First-principles data

ZrSnS2Te2 (space group Cm), neutral Sn(Te) defect (site 1 of 3), 24-atom cell | HSE06 | calculated largest spacing between adjacent energy levels near the Fermi level: 0.741 eV | calculated electronic gap between occupied and empty levels: 0.741 eV
eta-carbide-type Ti3Cu3O | rev-vdW-DF2+U | average DOS within approximately ±0.4 eV of the Fermi level: 0.831 states/eV per atom
Au5In (space group P4/mmm), Pb(In) defect, 1 in 4 | PBEsol+D3(BJ) | average DOS within approximately ±0.4 eV of the Fermi level: 0.329 states/eV per atom
La2Ni4GeP3 (space group Cmm2), As substituting for P (site 3 of 3), 1 in 9 | MACE-MPA-0 (machine-learned potential) | ΔE_sub: 0.47 eV
LaRu2Sb2 (space group P4/nmm) | r2SCAN+SOC | average DOS within approximately ±0.4 eV of the Fermi level: 0.601 states/eV per atom
Fe2Pt2Ni3 (space group C2/m) | EAM (force field) | polycrystalline shear modulus in the Voigt-Reuss-Hill approximation: 46.38 GPa | modulus of elasticity (Hill average): 128.8 GPa | Voigt-Reuss-Hill Poisson ratio ν_VRH: 0.388 | longitudinal wave velocity of the polycrystalline aggregate: 4.303 km s⁻¹ | transverse wave speed cT in a polycrystalline solid: 1.839 km s⁻¹ | Debye temperature ΘD from the average sound velocity: 272.4 K
Ga7AlTe4Se4 (space group P3m1), Si(Ga) defect (site 5 of 7), 1 in 21 | MACE-MPA-0 (machine-learned potential) (remark: doubtful: it includes the strain energy of another functional's geometry) | ΔE_sub: 0.56 eV
SnPb2Se4 (space group Cm) | MACE-MPA-0 (machine-learned potential) (remark: doubtful: it includes the strain energy of another functional's geometry) | ΔHf: -0.40 eV per atom